| Formula | Symmetry | System | Functional | Remark | Result |
|---|---|---|---|---|---|
| decomposition of NH3* to NH2* + H* on Ru/Si-terminated RuSi(110) in the CsCl structure type, preloaded with 6.2 N/nm² | - | 0.97 nm² of surface per periodic cell | harmonic transition-state theory on RPBE//rev-vdW-DF2 | the surface itself rearranges; any barrier to entering the layer is left out | log10 of the reactive sticking probability at 300 °C, assuming no blocking by the layer -8.0 |
| SiO2 | P41212 | α-cristobalite structure, in tension along [110], other stresses relaxed | DFT-PBEsol | not checked against measurements; in r2SCAN an instability sets in before the peak | engineering strain at the peak of the tensile stress–strain curve 55 % |
| GaN | - | Ca–Li complex (Ca_Ga–Li_i), charge +1, spin 1/2, about Cs symmetry, nucleus: Ga with 4 N at 1.92 to 1.96 Å, 1.96 Å from the atom with the most spin, mean of 2 alike | r²SCAN on HSE06 geometries | - | CQ(⁶⁹Ga) 21.4 MHz; integrated spin magnetization in the atom's Voronoi volume -0.009 electrons |
| Zn_Hf defect near the interface between amorphous HfO2 and the amorphous InGa3Zn2O8 beneath it | - | interface 1, depth 0.1 Å into a-InGa3Zn2O8, 6 oxygen neighbors | DFT-r2SCAN | one site in one model; includes a wider rearrangement of the stack; not converged with the cell's size; its depth differs with its charge; the same calculation in HSE06 missed its lab check | effective correlation energy U (negative for negative-U behavior), charge state -1 0.25 eV |